ring opening of SiH2(SiH2)4 (an amorphous Si cluster model) by OH⁻ in aqueous solution at the Si-Si bond of SiH2-SiH2, associative attack at 1 molar etchant, with 3 more water molecules included explicitly / r²SCAN-D4/SMD//B3LYP-D4 (remark: this method missed its lab check) / Gibbs energy of activation at 25 °C taken as the largest increase from the reactants or any preceding minimum 54.2 kJ/mol / log10 of the pseudo-first-order Eyring rate constant per bond in s⁻¹ at 25 °C and 1 mol/L etchant 3.3
aqueous-phase oxidation of SiF3-SiH3 (a model cluster for silicon) by ClO⁻ at the Si-Si bond, 3 further explicit waters, etchant at 1 mol/L, a second alternative to the lowest path found, multistep oxidation / r²SCAN-D4/SMD//B3LYP-D4 (remark: this method missed its lab check; rough, as a constrained structure stands in for a saddle; only the oxidant's O transfer was searched, and its Cl transfer may be much faster) / Gibbs energy of activation at 25 °C taken as the largest increase from the reactants or any preceding minimum 61.7 kJ/mol
aqueous-phase scission of the silicon–oxygen bond in Si(OH)3-OSi(OH)2F (a molecular model for SiO2) by the HF2⁻ ion, associative attack at 1 molar etchant, with 3 more water molecules included explicitly / LC-ωPBE-D3(BJ)/SMD//B3LYP-D4 (remark: this method missed its lab check) / Gibbs energy of activation at 25 °C taken as the largest increase from the reactants or any preceding minimum 52.6 kJ/mol / log10 of the pseudo-first-order Eyring rate constant per bond in s⁻¹ at 25 °C and 1 mol/L etchant 3.6
Si–O bond-breaking reaction in the etching of SiO2 by aqueous HF2⁻ with NH4⁺, modeled by the Si(OSiH3)3-OSiH3 cluster, explicit solvation by 3 extra waters, 1 molar etchant in preassociated form, associative channel, distinct from the lowest channel identified / ωB97M-V/SMD//B3LYP-D4 (remark: this method missed its lab check) / Gibbs energy of activation at 25 °C taken as the largest increase from the reactants or any preceding minimum 62.7 kJ/mol
cleavage of the Si–O bond in Si(CH3)(OH)2-OSiH3, a molecular model of low-k organosilicate glass, by the HF2⁻ ion in water, associative attack at 1 molar etchant, with 6 more water molecules included explicitly / ωB97M-V/SMD//B3LYP-D4 (remark: this method missed its lab check) / Gibbs energy of activation at 25 °C taken as the largest increase from the reactants or any preceding minimum 65.4 kJ/mol / log10 of the pseudo-first-order Eyring rate constant per bond in s⁻¹ at 25 °C and 1 mol/L etchant 1.3 / log10 k_Eyring (second order, per bond, k in L mol⁻¹ s⁻¹, dilute limit, 25 °C) 1.3
hydrolytic cleavage of the titanium–oxygen bond of the TiO2 model compound Ti(OH)3-OTi(OH)3 by H2O in an aqueous medium, model with 3 extra explicit waters, bond hydrolysis in pure water / LC-ωPBE-D3(BJ)/SMD//B3LYP-D4 (remark: this method missed its lab check; the metal has fewer neighbors than in many solids, so may react far more easily than its film; the metal may hold too few waters; ωB97M-V's barriers on metals are below measured ones; forms with a further bridge, which can be much lower, were left out) / Gibbs energy of activation at 25 °C taken as the largest increase from the reactants or any preceding minimum 39.2 kJ/mol / log10 of the pseudo-first-order Eyring rate constant per bond in s⁻¹ at 25 °C in pure water 5.9
reaction SiH(OSiH3)2-SiH3 + OH⁻ (Si-Si cleavage, aqueous, Si native oxide cluster model), associative attack at 1 molar etchant, with 3 more water molecules included explicitly / ωB97M-V/SMD//B3LYP-D4 (remark: this method missed its lab check) / Gibbs energy of activation at 25 °C taken as the largest increase from the reactants or any preceding minimum 35.7 kJ/mol / log10 of the pseudo-first-order Eyring rate constant per bond in s⁻¹ at 25 °C and 1 mol/L etchant 6.5 / log10 k_Eyring (second order, per bond, k in L mol⁻¹ s⁻¹, dilute limit, 25 °C) 6.5
splitting of the Si–O linkage of Si(NH2)3-OSiH3 (a molecular model of silicon oxynitride) by the H2PO4⁻ anion in aqueous media, with 3 extra explicit water molecules and 1 M etchant, via an associative route other than the lowest route identified / r²SCAN-D4/SMD//B3LYP-D4 (remark: this method missed its lab check) / Gibbs energy of activation at 25 °C taken as the largest increase from the reactants or any preceding minimum 96.3 kJ/mol
oxidation of the Si-Si bond in the SiH3-SiH3 cluster (a model for silicon) by H2O2 in aqueous medium, stepwise oxidation mechanism, 4 additional explicit waters, etchant concentration 1 mol/L / r²SCAN-D4/SMD//B3LYP-D4 (remark: this method missed its lab check) / Gibbs energy of activation at 25 °C taken as the largest increase from the reactants or any preceding minimum 84.4 kJ/mol / log10 of the pseudo-first-order Eyring rate constant per bond in s⁻¹ at 25 °C and 1 mol/L etchant -2.0
HF-promoted aqueous-phase hydrolysis of the Si-O linkage in the Si(OH)2F-OSi(OH)3 cluster representing SiO2, with 3 extra explicit water molecules and 1 M etchant, via an associative route other than the lowest route identified / ωB97M-V/C-PCM//B3LYP-D4 (remark: this method missed its lab check) / Gibbs energy of activation at 25 °C taken as the largest increase from the reactants or any preceding minimum 73.3 kJ/mol
the aqueous oxidation of the Si-H bond of Si(SiH3)(OH)2-H (a cluster model of silicon) by peracetic acid with HF, 3 further explicit waters, etchant at 1 mol/L, its parts already together, multistep oxidation / ωB97M-V/C-PCM//B3LYP-D4 (remark: this method missed its lab check) / Gibbs energy of activation at 25 °C taken as the largest increase from the reactants or any preceding minimum 108.9 kJ/mol / log10 k (Eyring, per bond, k in s⁻¹, 25 °C, 1 M preassociated etchant) -6.3
breaking of the Si-N bond by OH⁻(aq) in SiN_x modeled as the cluster SiF3-N(SiH3)2, associative attack at 1 molar etchant, with 2 more water molecules included explicitly / ωB97M-V/C-PCM//B3LYP-D4 (remark: this method missed its lab check; ωB97M-V's Si-N barriers are far below those from measured etch rates) / Gibbs energy of activation at 25 °C taken as the largest increase from the reactants or any preceding minimum 80.9 kJ/mol / log10 of the pseudo-first-order Eyring rate constant per bond in s⁻¹ at 25 °C and 1 mol/L etchant -1.4